1. Cs2Sb2B2O7 [No. 164]: r2SCAN mean electron mass 0.70 m_e